First-principles data

a-InGaZnO4 at a low density of 5.24 g/cm³, Ga atom (neighbours O at 1.81, 1.82 and 1.82 Å; H at 1.72 Å; nearest metal Ga at 3.22 Å; 1.72 Å from the defect) at an O vacancy holding two H (charge +2; as one H on metal and a hydroxyl; the missing O was bonded to 2 Ga and 2 Zn; nearest metals Ga at 1.8 Å, Ga at 1.9 Å, Zn at 2.6 Å, Zn at 3.4 Å and Zn at 3.6 Å) by r2SCAN ΔSCF (remark: not checked against measurements; a learned potential made the glass; includes a lasting rearrangement of the glass; without the cell's charged background, about 0.2 eV higher per unit of positive charge) => Ga 2p core-level binding energy shift relative to the Ga average in the defect-free film 0.25 eV